First-principles data

| Crystal | Space group | Case | Theory | Remark | Result |
|---|---|---|---|---|---|
| tetragonal Pb2CsF5 | I4/mmm | neutral lead vacancy (V_Pb), 32-atom host supercell | hybrid DFT (HSE06) | - | calculated widest band gap in the vicinity of the Fermi level 3.040 eV; calculated E_gap (HOMO-LUMO) 3.040 eV |
| tetragonal TaHfSi | P4/nmm | (100) face, slab thickness = 11.3 Å | r²SCAN+SOC | - | specific surface energy 2.61 J/m² |
| orthorhombic silicon diarsenide | Pbam | aluminum dopant on a silicon site (Al_Si) (site 1 of 2), 1 out of 16 | rVV10 | - | energy of substitution 0.00 eV |
| Na2TiGeO5 | P4/nmm | neutral O vacancy (1-fold site), 36-atom cell, from the pure elements | DFT (r2SCAN) | - | energy of formation 6.15 eV |
| cubic SnPdScLi | F-43m | gallium dopant on a tin site (Ga_Sn), 1 out of 8 | r²SCAN-L | doubtful: the cell isn't fully relaxed | calculated widest band gap in the vicinity of the Fermi level 0.392 eV; calculated E_gap (HOMO-LUMO) 0.000 eV |
| InGa2As2Sb | Cm | (010) surface, 10.5 Å film | DFT-PBEsol | - | E_vac − E_VBM 4.81 eV |
| monoclinic lanthanum cobalt manganese oxide | - | (010) face, slab thickness = 5.4 Å | DFT-PBEsol | - | specific surface energy 1.15 J/m² |
| monoclinic PtSnTiS6 | Cm | free-standing 2D crystal, layer count 1 | DFT (LDA) | - | E_vac − E_VBM 6.33 eV |
| tetragonal Pd2PtMg | P4/mmm | lithium dopant on a palladium site (Li_Pd), 1 out of 16 | hybrid DFT (HSE06) | - | energy of substitution -0.45 eV |
| monoclinic Al7Ag5Y | C2 | germanium dopant on an aluminum site (Ge_Al) (next to 6 Ag, 7 Al and 1 Y), 1 out of 14 | MVS | - | N(E) within ~0.4 eV of E_F 0.229 states/eV per atom |
| tetragonal ZrScS | P4/nmm | (100) face, slab thickness = 9.0 Å | MACE-MPA-0 (machine-learned potential) | - | specific surface energy 1.19 J/m² |
| RhPdAs | P-62m | - | r²SCAN+D3(BJ) | - | enthalpy of formation -0.52 eV per atom |
| trigonal WNbTa2C2 | P3m1 | (11-20) face, slab thickness = 4.6 Å | DFT (r2SCAN) | - | specific surface energy 3.48 J/m² |
| trigonal ordered GaP0.5Sb0.5 | P3m1 | (11-20) face, slab thickness = 6.1 Å | r²SCAN+rVV10 | - | specific surface energy 0.65 J/m² |
| cubic In2Sc6O | Fm-3m | neutral scandium vacancy (V_Sc), supercell size: 36 atoms, reference: pure elements | hybrid DFT (HSE06) | doubtful: it includes the strain energy of another functional's geometry | energy of formation 0.87 eV |
| monoclinic CdCu2GeSe3Te | Cm | phosphorus dopant on a tellurium site (P_Te), 1 out of 4 | SevenNet-l3i5 (machine-learned potential) | - | energy of substitution 0.46 eV |